DFT results

We ran PBEsol on PdSe in P63/mmc, No. 194 and found that its mean density of states in a window of roughly ±0.2 eV centred on EF is 0.461 states/eV per atom and its average Fermi velocity is 4.947 10⁵ m/s.